Crystal, Space group, Case, Method, Remark, Result
trigonal antimony(III) iodide, -, "freestanding sheet, 1L", r2SCAN, -, ionization potential 6.3 eV
K4Ag2SbAs, Amm2, -, SevenNet-l3i5 (machine-learned potential), -, bulk modulus 16 GPa
(11-20) O3-sodium cobalt oxide surface, R-3m, thickness t = 7.2 Å, PBE+U, -, calculated smallest direct gap 0.773 eV
In3Ga3PAs5, R3, -, PBEsol, -, lattice constant a 7.120 Å; lattice constant c 20.44 Å
(111) diamond cubic elemental silicon surface, -, "film thickness: 9.5 Å, termination: H", RPBE, -, surface energy relative to the bulk and H2 molecules 0.024 J/m²
Lu3Sc2N5, R-3m, "substitutional O on the N site (site 1 of 3), 6.67% O substitution", PBE, -, lattice constant a 3.294 Å; lattice constant c 40.30 Å; mean distance from the doped site to its 6 nearest neighbours 2.393 Å; change in volume per atom -0.390 %
ordered In0.25Ga0.75Sb, P-43m, -, PBEsol, -, volume 30 Å³/atom
ordered W0.5Mo0.5Se2, C2/m, "substitutional Bi on the Mo site, sublattice concentration 1/4", PBE, doubtful: it includes the strain energy of another functional's geometry, substitution energy 5.3 eV
(010) Au3In2Bi surface, C2/m, thickness t = 8.1 Å, PBEsol+D3(BJ), -, work function 4.3 eV
Ga6TeSe2S3, -, freestanding sheet, r2SCAN, -, highest zone-centre vibration of the computed cell 331.4 cm⁻¹
Mo2S3Se, P21/m, "sheet, 2 layers", HSE06@PBE, -, electron affinity 4.1 eV
Ge4SSe2Te, R3m, "neutral Te self-interstitial, supercell of 32 atoms", PBE, -, calculated widest gap near the Fermi level 0.371 eV; calculated gap between filled and empty levels 0.371 eV